DFT results

crystal  symmetry  case  method  remark  result
B33 ZrNi  Cmcm  -  GGA-PBEsol  -  DOS near EF (about ±0.2 eV) 0.704 states/eV per atom; average vF 3.103 10⁵ m/s
TiSc2SiO7  Cm  -  GGA-PBEsol  doubtful  conduction-band effective mass 3.42 mₑ
(010)-oriented ordered Sn0.5Ge0.5Te surface  Cm  thickness t = 12.9 Å  GGA-PBE  -  IP 4.7 eV
GaAlAu  F-43m  -  PET-MAD-S 1.6 (machine-learned potential)  -  G_Hill 27.60 GPa; modulus of elasticity (Hill average) 75.71 GPa; elastic modulus C11 119.3 GPa; elastic modulus C12 87.60 GPa; elastic modulus C44 40.00 GPa; polycrystalline Poisson's ratio ν (Hill average) 0.371
2H-WSSe  P63mc  2D slab, 2-layer-thick film  PBE+D3(BJ)  -  cleavage energy 0.6 J/m2
ReLi2Cl6  R-3  2D slab, 2-layer-thick film  PBE+D3(BJ)  -  IP 6.5 eV
Al2GaIn3N6  P3m1  Si_N center (next to 3 Al and 1 In), on 1 of 18 sublattice sites  r2SCAN+D3(BJ)  -  net μ_spin per cell 1 μB; maximum spin magnetic moment on a single atom 0.203 μB
rutile-type manganese(II) fluoride  -  neutral V_F center, periodic cell with 24 atoms  r2SCAN+rVV10  -  net μ_spin per cell 1 μB; maximum spin magnetic moment on a single atom 4.267 μB
(11-20)-oriented Sr2PH surface  P3m1  thickness t = 6.6 Å  HSE  -  calculated band gap 1.6 eV
La2ScInO6  P21/c  -  HSE  doubtful: it includes the strain energy of another functional's geometry  energy of mixing ΔE_mix (reference states: LaInO3 and LaScO3, both in space group Pnma) -1.079 meV per atom
NbTaLi2O6  C2  -  GGA-PBE  -  mean atomic volume 12 A^3/atom
TaSn3Se8  -  sheet  r2SCAN+rVV10  -  DOS near EF (about ±0.4 eV) 0.250 states/eV per atom
Hg2CdTe3  P3m1  -  Stillinger-Weber (force field)  -  mean atomic volume 34 A^3/atom
Sc2O3  R-3c  (0001) surface, 9.4 Å film  r²SCAN  -  EA 3.8 eV
(11-20)-oriented Al2GaSbAs2 surface  P3m1  thickness t = 4.2 Å  PET-MAD-S 1.6 (machine-learned potential)  -  γ_surf 0.6 J/m2
(100)-oriented ordered Hf0.5Ti0.5O2 surface  C2/m  thickness t = 12.1 Å  GGA-PBEsol  -  nearest-neighbor distance averaged over all atoms 1.893 angstrom; slab thickness d between the centres of the outermost atoms 10.40 angstrom; shortest nearest-neighbor distance 1.710 angstrom
LiYSi  P-62m  -  PET-OMAD-S (machine-learned potential)  -  mean atomic volume 19 A^3/atom
NiFeO2  P4/mmm  -  GGA-PBE  -  calculated band gap 0.0 eV
Cd2Mg2Se3Te  Pmm2  neutral Cd_Te center, periodic cell with 32 atoms  r²SCAN  -  mean radial shift ⟨Δr⟩ of the defect's first neighbours (negative if inward) -0.048 angstrom; largest atomic shift in the host crystal 0.843 angstrom
Ga2AlLi3O6  C2/m  -  MACE-MPA-0 (machine-learned potential)  -  ΔEf -2.4 eV per atom
(010)-oriented NiPdTe4 surface  C2/m  thickness t = 6.0 Å  GGA-PBE  -  calculated band gap 0.0 eV
CuAuSn  -  (001) film, about 13 Å thick, with Sb for the outermost Sn  GGA-PBE  -  workfunction 4.7 eV
ordered Ge0.7Sn0.2Si0.1  Imm2  -  GGA-PBE  -  ΔEf 0.1 eV per atom
ordered Bi2S0.5Se2.5  Pm  2D slab, 1 layer thick  PBE+D3(BJ)  doubtful  EA 5.0 eV
3R-MoSSe  -  2D slab, 2-layer-thick film  HSEsol  doubtful  IP 6.2 eV
W2MoO9  P-3m1  -  PET-MAD-S 1.6 (machine-learned potential)  -  mean atomic volume 14 A^3/atom
TiHf2S6  C2/m  2D slab, 2-layer-thick film  GGA-PBE  -  IP 6.3 eV
ordered Ge0.5Si0.5O2  I-4  Sb_Si center, on 1 of 5 sublattice sites  PBE+D3(BJ)  doubtful: it includes the strain energy of another functional's geometry  substitution energy 6.2 eV
GaSb (gallium antimonide)  -  -  r²SCAN  -  mean atomic volume 29 A^3/atom
(0001)-oriented β-germanium nitride surface  -  thickness t = 7.8 Å  GGA-PBEsol  -  EA 5.3 eV
B20 RuGe  P213  -  PET-MAD-S 1.6+D3(BJ) (machine-learned potential)  -  mean atomic volume 14 A^3/atom
TiSi6C7  R3m  Al_Si center (site 6 of 6), 5.56% Al doping  GGA-PBEsol  -  a 3.112 angstrom; lattice constant c 53.96 angstrom; average distance from the impurity site to the 4 nearest atoms 1.995 angstrom; atomic volume change ΔΩ/Ω0 0.790 %